Crystal; Symmetry; Theory; Result
InCl; Pnma, No. 62; DD-r²SCANH with spin-orbit coupling; DD-r²SCANH Eg(min. direct) − Eg(fundamental) 0.59 eV
Ba2ThS6; P4_2/nmc, No. 137; DFT (PBE); magnetization M 0.00 Bohr magnetons per atom
Tl2Hf5Se8Br6; P-3, No. 147; HSE06, on r²SCAN+rVV10's cells; HSE06 band gap change under 1% in-plane tensile strain 147 meV
NaCaNi2F7; Imma, No. 74; r²SCAN+U; "theoretical density 3.85 g/cm3; decomposition energy (negative if stable) 13 meV atom⁻¹"